rhombohedral Zn2HfSnO6 in #146 was studied in MACE-MPA-0 (machine-learned potential), where its volume equals 11.9 Å³/atom. A 2D sheet of Td-WTe$_2$ (layer count 2) was studied in DFT-PBEsol, where its density of states within about 0.2 eV of the Fermi level equals 0.195 states/eV per atom. The (100) surface of RuIr2Si6 in I4/mmm (7.9 Å film) was studied in rVV10 (remark: doubtful: it includes the strain energy of another functional's geometry), where its surface energy equals 1.32 J/m2. A neutral native Co interstitial ($\mathrm{Co_{i}}$) in NiCoSi$_4$ in R$\bar{3}$m (24-atom supercell, referenced to the pure elements) was studied in MACE-MPA-0 (machine-learned potential), where its formation energy equals 0.37 eV. Within DFT-PBEsol, Pt at the Cr position (PtCr) in Cr$_2$CuS$_4$ in I4$_1$/amd (substitution level 1/8) is found to have a lattice constant a of 6.864 Å, a lattice constant c of 9.713 Å, a mean distance from the doped site to its 6 nearest neighbours of 2.382 Å and a change in volume per atom of 0.875 %. Cd3HgZn4Se8 in R3m was studied in MACE-MPA-0 (machine-learned potential), where its formation energy equals -0.60 eV/atom. Within DFT-r2SCAN, a neutral In-site vacancy (VIn) (site 1 of 2) in AlGaInN$_3$ in Cm (24-atom simulation cell) is found to have a net spin moment of the cell of 3 μB and a largest spin moment on one atom of 0.636 μB. Ag$_3$Br$_2$I in I4/mmm was studied in PET-MAD-S 1.6 (machine-learned potential) (remark: without LO-TO splitting), where its highest zone-center phonon equals 126 cm-1.